Simulation summary

- the gas-phase dissociative ionization e⁻ + Et2S2 → CH3CH2SSCH2⁺ (rearranged) + CH3 + 2 e⁻, parent molecule: diethyl disulfide: r2SCAN-D4//ωB97X-D3(BJ) (remark: not checked against measurements) 0 K thermochemical threshold energy 10.00 eV
- dipolar dissociation (DD) channel e⁻ + ScF2 → F⁻ + [ScF]⁺ + e⁻ (gas phase): CCSD(T)//ωB97X-D3(BJ) (remark: not checked against measurements) 0 K thermochemical threshold energy 9.87 eV
- gas-phase dissociative electron attachment e⁻ + SiF3(dmp) → SiF3⁻ + dmp, dmp: 3-dimethylaminopropyl: PBE0-D3(BJ)//ωB97X-D3(BJ) (remark: not checked against measurements) 0 K thermochemical threshold energy 1.93 eV
- gas-phase dissociative ionization e⁻ + AlH(NEtMe2) → Al(NEtMe2) + H⁺ + 2 e⁻: r2SCAN-D4//ωB97X-D3(BJ) (remark: not checked against measurements) 0 K thermochemical threshold energy 16.60 eV
- gas-phase ion-pair formation e⁻ + MePO3H2 → PO(OH)2⁻ + CH3⁺ + e⁻, parent molecule: methylphosphonic acid: r2SCAN-D4//ωB97X-D3(BJ) (remark: not checked against measurements) 0 K thermochemical threshold energy 11.65 eV
- loss of O⁻ from TiOI2 on gas-phase electron attachment to leave neutral TiI2: PBE0-D3(BJ)//ωB97X-D3(BJ) (remark: not checked against measurements) 0 K thermochemical threshold energy 4.86 eV
- loss of F⁻ from WOF on gas-phase electron attachment to leave neutral WO: ωB97M-V//ωB97X-D3(BJ) (remark: not checked against measurements; a ground state's spin is unsure) 0 K thermochemical threshold energy 2.44 eV
- loss of O⁻ from N2O on gas-phase electron attachment to leave neutral N2, parent molecule: nitrous oxide: ωB97M-V//ωB97X-D3(BJ) (remark: not checked against measurements) 0 K thermochemical threshold energy 0.16 eV
- gas-phase electron–SiH2(NH2) collision process yielding the SiH(NH2)⁺ fragment ion, a neutral H atom and 2 free electrons: CCSD(T)//ωB97X-D3(BJ) (remark: not checked against measurements) 0 K thermochemical threshold energy 10.64 eV
- Br⁻ formation via the gas-phase ion-pair process WBr + e → Br⁻ + W⁺ + e: CCSD(T)//ωB97X-D3(BJ) (remark: not checked against measurements; includes a large, rough spin-orbit shift) 0 K thermochemical threshold energy 7.91 eV
- the gas-phase dissociative ionization e⁻ + AsH2Me → AsH2 + CH3⁺ + 2 e⁻: CCSD(T)//ωB97X-D3(BJ) (remark: not checked against measurements) 0 K thermochemical threshold energy 12.42 eV
- gas-phase ion-pair formation e⁻ + nPrSH → CH3CH2CHSH⁺ + H⁻ + e⁻, parent molecule: 1-propanethiol: ωB97M-V//ωB97X-D3(BJ) (remark: not checked against measurements) 0 K thermochemical threshold energy 9.89 eV
- gas-phase ion-pair formation e⁻ + Ga(MeCp)Me → Ga(MeCp)⁺ + CH3⁻ + e⁻: ωB97M-V//ωB97X-D3(BJ) (remark: not checked against measurements) 0 K thermochemical threshold energy 8.06 eV
- the gas-phase dissociative ionization e⁻ + BH(NMe2) → B(NMe2) + H⁺ + 2 e⁻: CCSD(T)//ωB97X-D3(BJ) (remark: not checked against measurements) 0 K thermochemical threshold energy 16.51 eV
- gas-phase dissociative electron attachment e⁻ + Rh(acac)(chd) → Rh(acac)⁻ + chd, acac: acetylacetonato, chd: 1,3-cyclohexadiene: B2GP-PLYP-D3(BJ)//ωB97X-D3(BJ) (remark: not checked against measurements; a ground state's spin is unsure) 0 K thermochemical threshold energy 3.17 eV
- the gas-phase dissociative electron attachment e⁻ + HfCp(NMe2) → HfCp⁻ + NMe2: r2SCAN-D4//ωB97X-D3(BJ) (remark: not checked against measurements) 0 K thermochemical threshold energy 3.22 eV
- ionizing electron–ScCl3(AsH3) collision in the gas phase that yields the ScCl3 cation, a neutral AsH3 fragment and 2 free electrons: PBE0-D3(BJ)//ωB97X-D3(BJ) (remark: not checked against measurements) 0 K thermochemical threshold energy 11.55 eV
- the gas-phase ion-pair formation e⁻ + NiF(dmap) → Ni(dmap)⁺ + F⁻ + e⁻, dmap: 1-dimethylamino-2-propoxo: B2GP-PLYP-D3(BJ)//ωB97X-D3(BJ) (remark: not checked against measurements) 0 K thermochemical threshold energy 8.39 eV
- gas-phase dissociative ionization e⁻ + AlMe(OAc) → Al(OAc)⁺ + CH3 + 2 e⁻: B2GP-PLYP-D3(BJ)//ωB97X-D3(BJ) (remark: not checked against measurements) 0 K thermochemical threshold energy 9.67 eV
- the gas-phase dissociative ionization e⁻ + Sc(SiH3)3 → Sc(SiH3)2 + SiH3⁺ + 2 e⁻: PBE0-D3(BJ)//ωB97X-D3(BJ) (remark: not checked against measurements; an electronic state is unsure) 0 K thermochemical threshold energy 10.43 eV
- ionizing electron–Mo(CO)(N2) collision in the gas phase that yields the Mo(CO) cation, a neutral N2 fragment and 2 free electrons: ωB97M-V//ωB97X-D3(BJ) (remark: not checked against measurements; a ground state's spin is unsure) 0 K thermochemical threshold energy 6.80 eV
- gas-phase electron–CuHCl collision process yielding the CuH⁺ fragment ion, a neutral Cl atom and 2 free electrons: B2GP-PLYP-D3(BJ)//ωB97X-D3(BJ) (remark: not checked against measurements) 0 K thermochemical threshold energy 11.88 eV
- the gas-phase dissociative ionization e⁻ + CoOF → CoO⁺ + F + 2 e⁻: ωB97M-V//ωB97X-D3(BJ) (remark: not checked against measurements) 0 K thermochemical threshold energy 13.62 eV
- LaCl2(NH3)⁻ + Cl dissociation channel of electron attachment to an isolated LaCl3(NH3) molecule: ωB97M-V//ωB97X-D3(BJ) (remark: not checked against measurements) 0 K thermochemical threshold energy 4.79 eV